Computed values

We ran spin-polarised G0W0 from HSE06 on MnLaAsTe in Pmmn (start: HSE06) and found that its height of the lowest empty d state above the conduction band bottom from one-shot GW on top of HSE06 is 1.04 eV.